Relaxed structures from a DFT study of a free-standing (111) film of 5 cation layers cut from non-polar orthorhombic (Pbcn) ZrO2; indexed on a 5.0 × 5.6 × 5.2 Å cell, with 1 HF taken up on each face per 48 Å² cell

They can include metastable forms, forms that only their symmetry keeps from distorting, and reference structures, such as a clean host or a free molecule. Many lattices were held, and may come from another functional. Learned potentials proposed many of the starting structures, and made any amorphous part.

A film (2 F, 2 H, 40 O and 20 Zr atoms), relaxed in r2SCAN+rVV10:
64
Lattice="7.2216 0 0 -3.5017 6.6749 0 0 0 29.6" pbc="T T F"
H 2.922 2.399 6.99
O 2.802 3.195 7.525
F 6.321 1.429 7.686
O 1.758 0.954 7.996
O 0.857 5.732 8.303
Zr 0.815 2.629 8.641
O -1.082 3.817 8.811
O 4.038 5.432 8.871
Zr -1.074 5.996 8.85
Zr 2.411 6.648 9.117
Zr 4.117 3.376 9.191
O 4.376 1.424 9.863
O 2.085 3.49 9.923
O 0.14 1.394 10.113
O -0.967 6.198 10.843
O 2.167 6.149 11.103
O 4.224 3.853 11.278
Zr 4.016 0.887 11.861
O 0.268 3.487 11.864
Zr 2.152 4.254 11.89
Zr 0.361 1.288 12.148
Zr -1.359 4.649 12.209
O 2.341 1.962 12.355
O 5.646 1.754 12.71
O 0.397 5.837 13.023
O -2.792 6.102 13.004
O 2.591 4.208 13.91
O -1.429 4.187 14.196
O 0.439 1.845 14.309
O 3.858 1.358 14.578
Zr 5.683 2.222 14.886
Zr 2.21 2.495 15
Zr 4.056 5.457 14.995
Zr 0.455 5.817 15.08
O 2.369 6.605 15.311
O -1.455 6.463 15.578
O 4.052 3.606 15.967
O 0.816 3.999 15.971
O -1.093 2.116 16.89
O 2.209 2.098 17.063
O 0.514 6.382 17.241
O 3.953 5.85 17.313
Zr 2.034 0.15 17.693
Zr 5.81 0.313 17.934
Zr 0.456 3.325 17.891
Zr 4.032 3.605 18.054
O -1.249 4.503 18.327
O 2.157 4.287 18.563
O 0.43 1.412 18.751
O 4.472 1.804 18.932
O 2.428 0.084 19.698
O 2.462 6.539 19.958
O 0.297 3.558 20.221
O 4.151 4.214 20.181
Zr -1.219 4.969 20.541
Zr 0.434 1.388 20.801
Zr 2.136 4.516 20.785
Zr 4.163 1.132 20.85
O 2.363 2.278 21.181
O 0.505 5.834 21.483
O 5.875 1.902 21.605
O -2.413 6.341 21.868
H -3.072 5.873 22.42
F 2.847 4.78 22.61

A film (2 F, 2 H, 40 O and 20 Zr atoms), relaxed in r2SCAN+rVV10:
64
Lattice="7.2216 0 0 -3.5017 6.6749 0 0 0 29.2" pbc="T T F"
F 4.241 3.287 6.992
H 5.618 2.228 7.091
O 6.259 1.801 7.689
O 0.262 6.287 8.072
O 2.002 2.054 8.298
O 3.843 5.775 8.323
Zr 1.922 0.068 8.724
Zr 5.552 0.07 8.862
Zr 3.72 3.532 8.873
Zr 0.235 3.052 9.03
O -1.44 4.254 9.314
O 1.849 4.364 9.347
O 4.307 1.719 9.798
O 0.098 1.244 9.885
O -1.252 6.618 10.734
O 1.973 6.384 10.881
O 3.851 4.06 11.036
O 0.2 3.507 11.196
Zr 1.947 4.519 11.631
Zr -1.537 4.725 11.597
Zr 3.961 1.029 11.734
Zr 0.414 1.266 11.916
O 2.257 2.221 12.224
O 5.709 1.795 12.394
O 0.282 5.762 12.644
O -2.893 6.116 12.7
O -1.678 4.093 13.59
O 2.357 4.484 13.68
O 0.422 1.85 14.016
O 3.866 1.333 14.1
Zr 5.666 2.295 14.515
Zr 2.212 2.583 14.541
Zr 4.14 5.44 14.67
Zr 0.665 5.79 14.717
O 5.977 0.043 15.106
O -1.306 6.2 15.22
O 4.002 3.558 15.568
O 0.754 3.964 15.596
O 2.072 1.929 16.493
O -1.179 2.271 16.593
O 0.62 6.343 16.868
O 4.056 5.788 16.963
Zr 2.141 0.088 17.309
Zr 5.906 0.359 17.479
Zr 0.607 3.269 17.529
Zr 4.325 3.567 17.693
O -1.058 4.532 18.013
O 2.369 3.996 18.175
O 0.487 1.363 18.377
O 4.518 1.739 18.555
O 2.475 0.092 19.36
O 2.407 6.377 19.443
O 4.327 4.167 19.813
O 0.457 3.524 19.862
Zr -1.064 4.956 20.204
Zr 0.739 1.364 20.424
Zr 2.295 4.469 20.37
Zr 4.372 1.039 20.478
O 2.552 2.245 20.855
O 6.102 1.741 21.186
O 0.616 5.79 21.161
O -2.29 6.284 21.516
H -2.973 5.837 22.057
F 2.969 4.754 22.208
